Calculated properties

| Compound | System | Method | Remark | Result |
|---|---|---|---|---|
| pristine copper (100) substrate | N atom (in C2H6N; bonded to 2 C, and to 2 Cu of the surface) of the adsorbed product of the step SiMe3(NMe2) → SiMe3* + NMe2*, adsorbed at an areal density of 0.99/nm² | RPBE ΔSCF on r²SCAN+rVV10 geometries | its lab check passed, but had no case like this; the product may have lower forms | N 1s BE (vs. EF, one-point calibration to experiment) 397.80 eV |
| TaCl5 adsorbed on the clean α-Al2O3(0001) surface | molecular adsorption, coverage 0.73 nm⁻² | r²SCAN+rVV10 | - | net Bader charge of the adsorbate -0.44 e; vacuum level shift upon adsorption 0.88 eV |
| alpha-Si3N4 | point defect P_i, best-case growth conditions for incorporation, μ_P = 0 eV with the elemental standard state as zero | r²SCAN with HSE06 band edges | a lower state may be missing; an unsure finite-size correction; not checked against measurements | formation energy in the +3 charge state with the Fermi level at the valence band maximum 0.14 eV; formation energy in the -4 charge state with the Fermi level at the valence band maximum 25.42 eV; formation energy in the -5 charge state with the Fermi level at the valence band maximum 31.73 eV |
| α-cristobalite SiO2(101) with 4.9 single silanols per nm² | reaction O-H* + HfCp2Me2 → O-Hf(C5H5)2Me* + CH4 (first ligand exchange), 1.63 nm² cell | r²SCAN+rVV10 | - | net Bader charge of the reacting H atom at the saddle point 0.57 e; net Bader charge of the reacting Hf atom at the saddle point 2.19 e; net Bader charge of the reacting C atom at the saddle point -0.48 e |